Calculated properties

Calculations on Cs3NbSe2Te2 (Fmm2) with DFT-PBEsol yield a formation energy of -0.95 eV per atom.

With RPA@PBEsol, we obtain for TaCo3Al2 (P4/mmm) (remark: doubtful: it includes the strain energy of another functional's geometry) a formation energy of -0.38 eV per atom.

Calculations on CuMg$_{2}$O$_{2}$Cl$_{2}$ (I4/mmm) with DFT-PBEsol yield a formation energy of -1.49 eV per atom.

Calculations on AlGaInTe$_{3}$ (Cm) with DFT (r2SCAN) (remark: doubtful: it includes the strain energy of another functional's geometry) yield a formation energy of -0.46 eV per atom.

Calculations on PbCaBa (P4/nmm) with PET-OMat-S (machine-learned potential) yield a formation energy of -0.59 eV per atom.

Calculations on SnPdMgLi (P-42m) with PET-OMat-S (machine-learned potential) yield a formation energy of -0.54 eV per atom.

Calculations on bismuth indate (BiInO$_{3}$) (P2/m) with DFT-PBEsol yield a formation energy of -1.13 eV per atom.

Calculations on TaBi$_{2}$NaO$_{6}$ (R3) (R3 site ordering, fraction of unlike pairs = 50%) with hybrid DFT (HSE06) yield a formation energy of -1.89 eV per atom.